Computed values

- non-crystalline In–Ga–Zn oxide with [In]:[Ga]:[Zn] = 4:2:3, O atom (bonded to 1 In, 1 Ga and 2 Zn at 1.84 to 2.21 Å), pristine, quenched model 1: HSE06 on r²SCAN geometries (remark: such values missed their lab check; a learned potential made the glass) ¹⁷O C_Q -2.06 MHz
- underdense amorphous InGaZnO4 of density 5.53 g/cm³, O atom (bonded to 2 Ga and 1 Zn at 1.83 to 1.97 Å), pristine, quenched model 4: r²SCAN with semicore states (remark: such values missed their lab check; a learned potential made the glass) ¹⁷O C_Q -5.05 MHz
- amorphous indium gallium oxide with an atomic In:Ga ratio of 3:1, O atom (of a hydroxyl; neighbours Ga at 2.12 Å (which has 5 O), In at 2.23 Å (5 O), In at 2.25 Å (5 O); H at 0.989 Å; 0.99 Å from the defect) at interstitial H (charge +1; as a hydroxyl; nearest metals In at 2.4 Å, Ga at 2.6 Å, In at 2.7 Å, In at 2.9 Å and Ga at 3.2 Å): LAK on r²SCAN geometries (remark: such values missed their lab check; a learned potential made the glass) ¹⁷O C_Q -4.54 MHz, electric-field-gradient (EFG) asymmetry η 0.38
- amorphous indium gallium oxide with an atomic In:Ga ratio of 1:2, O atom (of a hydroxyl; neighbours In at 2.14 Å (which has 6 O), In at 2.24 Å (6 O), In at 2.31 Å (5 O); H at 0.971 Å; 0.97 Å from the defect) at interstitial H (charge -1; as a hydroxyl; nearest metals In at 2.4 Å, In at 2.7 Å, In at 2.7 Å, In at 2.8 Å and In at 3.0 Å): HSE06 on r²SCAN geometries (remark: such values missed their lab check; a learned potential made the glass; it may ionize in a larger cell; metals trap two of the electrons, and in HSE06 such forms are almost never as stable as charge +1; includes a lasting rearrangement of the glass) ¹⁷O C_Q -5.67 MHz, electric-field-gradient (EFG) asymmetry η 0.84
- non-crystalline In–Ga–Zn oxide with [In]:[Ga]:[Zn] = 2:2:1, O atom (bonded to 2 In and 1 Ga; 2.87 Å from the defect) at interstitial H (charge +1; as a hydroxyl; nearest metals Ga at 2.4 Å, In at 2.5 Å, Ga at 2.5 Å, Zn at 2.6 Å and Ga at 2.9 Å): LAK on r²SCAN geometries (remark: such values missed their lab check; a learned potential made the glass) ¹⁷O C_Q -3.47 MHz
- non-crystalline In–Ga–Zn oxide with [In]:[Ga]:[Zn] = 2:1:2, O atom (bonded to 1 In and 3 Zn at 1.91 to 2.22 Å), pristine, quenched model 1: LAK on r²SCAN geometries (remark: such values missed their lab check; a learned potential made the glass) ¹⁷O C_Q 1.61 MHz
- non-crystalline In–Ga–Zn oxide with [In]:[Ga]:[Zn] = 5:1:3, O atom (bonded to 3 In; 3.00 Å from the defect) at an O vacancy (charge +2; the missing O was bonded to 3 In; nearest metals In at 2.3 Å, In at 2.6 Å, In at 2.6 Å, Zn at 2.9 Å and In at 2.9 Å): LAK on r²SCAN geometries (remark: such values missed their lab check; a learned potential made the glass) ¹⁷O C_Q 3.31 MHz
- non-crystalline In–Ga–Zn oxide with [In]:[Ga]:[Zn] = 10:1:1, O atom (bonded to 3 In; to 4 In without the defect; 1.88 Å from the defect) at interstitial H (charge -1; as a hydroxyl; nearest metals In at 2.4 Å, In at 2.5 Å, In at 2.6 Å, In at 2.9 Å and In at 3.1 Å): LAK on r²SCAN geometries (remark: such values missed their lab check; a learned potential made the glass; it may ionize in a larger cell; metals trap two of the electrons, and in HSE06 such forms are almost never as stable as charge +1) ¹⁷O C_Q 1.70 MHz
- non-crystalline In–Ga–Zn oxide with [In]:[Ga]:[Zn] = 2:1:1, O atom (neighbours Ga at 1.87 Å (which has 3 O), Zn at 2.02 Å (4 O), In at 2.22 Å (5 O), In at 2.31 Å (6 O); 2.91 Å from the defect) at interstitial H (charge -1; as H on metal; nearest metals Ga at 1.5 Å, In at 2.3 Å, In at 2.9 Å, In at 3.1 Å and In at 3.3 Å): LAK on r²SCAN geometries (remark: such values missed their lab check; a learned potential made the glass; usually not the lowest form at this charge; includes a lasting rearrangement of the glass) ¹⁷O C_Q -3.07 MHz, electric-field-gradient (EFG) asymmetry η 0.35
- non-crystalline In–Ga–Zn oxide with [In]:[Ga]:[Zn] = 1:3:6, O atom (bonded to 1 In, 1 Ga and 2 Zn; 2.71 Å from the defect) at an O vacancy (charge +2; the missing O was bonded to 1 In and 2 Zn; nearest metals In at 2.1 Å, Zn at 2.3 Å, Zn at 3.0 Å, Ga at 3.3 Å and Zn at 3.4 Å): HSE06 on r²SCAN geometries (remark: such values missed their lab check; a learned potential made the glass; the sign means little, as η is near 1) ¹⁷O C_Q -2.29 MHz
- non-crystalline In–Ga–Zn oxide with [In]:[Ga]:[Zn] = 1:1:2, O atom (bonded to 2 Ga and 1 Zn at 1.86 to 2.01 Å), pristine, quenched model 3: DFT-r2SCAN (remark: such values missed their lab check; a learned potential made the glass) ¹⁷O C_Q 4.64 MHz, electric-field-gradient (EFG) asymmetry η 0.39
- non-crystalline In–Ga–Zn oxide with [In]:[Ga]:[Zn] = 1:3:2, O atom (bonded to 2 Ga and 1 Zn; 2.85 Å from the defect) at an O vacancy holding one H (charge -1; as H on metal; the missing O was bonded to 3 Ga; nearest metals Ga at 1.6 Å, Ga at 1.8 Å, Ga at 2.1 Å, Ga at 3.4 Å and Ga at 3.6 Å): HSE06 on r²SCAN geometries (remark: such values missed their lab check; a learned potential made the glass; metals trap two of the electrons, and in HSE06 such forms are almost never as stable as charge +1) ¹⁷O C_Q 4.89 MHz
- amorphous indium zinc oxide with an atomic In:Zn ratio of 5:1, O atom (bonded to 4 In; 3.04 Å from the defect) at an O vacancy holding one H (charge +1; as H on metal; the missing O was bonded to 3 In; nearest metals In at 2.1 Å, In at 2.3 Å, In at 2.5 Å, In at 3.1 Å and In at 3.2 Å): LAK on r²SCAN geometries (remark: such values missed their lab check; a learned potential made the glass) ¹⁷O C_Q -1.89 MHz
- amorphous In-Ga-Zn oxide (In:Ga:Zn = 2:3:1), O atom (bonded to 3 In; 3.29 Å from the defect) at an O vacancy holding one H (charge +1; as H on metal; the missing O was bonded to 2 In, 1 Ga and 1 Zn; nearest metals Ga at 1.8 Å, In at 2.1 Å, Zn at 2.5 Å, In at 2.5 Å and In at 3.6 Å): DFT-r2SCAN (remark: such values missed their lab check; a learned potential made the glass) ¹⁷O C_Q -4.79 MHz, electric-field-gradient (EFG) asymmetry η 0.71
- amorphous indium gallium oxide with an atomic In:Ga ratio of 1:5, O atom (bonded to 3 Ga; 2.83 Å from the defect) at an O vacancy holding one H (charge -1; as H on metal; the missing O was bonded to 3 Ga; nearest metals Ga at 1.8 Å, Ga at 1.9 Å, Ga at 2.2 Å, Ga at 3.3 Å and Ga at 3.9 Å): LAK on r²SCAN geometries (remark: such values missed their lab check; a learned potential made the glass; metals trap two of the electrons, and in HSE06 such forms are almost never as stable as charge +1) ¹⁷O C_Q 4.01 MHz
- amorphous In-Ga-Zn oxide (In:Ga:Zn = 5:1:6), O atom (bonded to 2 In and 2 Zn; 3.47 Å from the defect) at interstitial H (charge -1; as H on metal; nearest metals Zn at 1.7 Å, Zn at 1.8 Å, In at 2.6 Å, In at 2.9 Å and Ga at 3.0 Å): DFT-r2SCAN (remark: such values missed their lab check; a learned potential made the glass; usually not the lowest form at this charge) ¹⁷O C_Q -1.35 MHz, electric-field-gradient (EFG) asymmetry η 0.64
- amorphous In-Zn oxide (In:Zn = 1:2), O atom (of a hydroxyl; neighbours Zn at 2.03 Å (which has 4 O), In at 2.20 Å (6 O); H at 0.985 Å; 0.99 Å from the defect) at interstitial H (charge -1; as a hydroxyl; nearest metals Zn at 2.4 Å, In at 2.4 Å, In at 2.8 Å, Zn at 3.0 Å and In at 3.0 Å): HSE06 on r²SCAN geometries (remark: such values missed their lab check; a learned potential made the glass; it may ionize in a larger cell; metals trap two of the electrons, and in HSE06 such forms are almost never as stable as charge +1; the sign means little, as η is near 1) ¹⁷O C_Q 6.02 MHz, electric-field-gradient (EFG) asymmetry η 0.89
- non-crystalline In–Ga–Zn oxide with [In]:[Ga]:[Zn] = 3:2:1, O atom (bonded to 3 In and 1 Ga; 3.51 Å from the defect) at interstitial H (charge +1; as a hydroxyl; nearest metals Ga at 2.4 Å, In at 2.6 Å, Zn at 2.6 Å, Ga at 2.8 Å and In at 3.1 Å): HSE06 on r²SCAN geometries (remark: such values missed their lab check; a learned potential made the glass) ¹⁷O C_Q -3.04 MHz
- amorphous indium gallium oxide with an atomic In:Ga ratio of 1:1, O atom (bonded to 2 In and 2 Ga at 1.88 to 2.40 Å), pristine, quenched model 4: r²SCAN with semicore states (remark: such values missed their lab check; a learned potential made the glass) ¹⁷O C_Q -2.10 MHz
- non-crystalline In–Ga–Zn oxide with [In]:[Ga]:[Zn] = 3:1:1, O atom (bonded to 3 In and 1 Ga; 2.72 Å from the defect) at interstitial H (charge -1; as H on metal; nearest metals In at 1.8 Å, In at 2.2 Å, Ga at 2.9 Å, In at 3.0 Å and Zn at 3.7 Å): DFT-r2SCAN (remark: such values missed their lab check; a learned potential made the glass; usually not the lowest form at this charge; includes a lasting rearrangement of the glass) ¹⁷O C_Q 1.86 MHz, electric-field-gradient (EFG) asymmetry η 0.33